First-principles data

ZrO2-SiO2 glass (49 mol% SiO2, balance ZrO2) by r²SCAN+rVV10 (remark: a learned potential made the glass) => high-frequency dielectric constant ε∞ 3.31, εs 11.3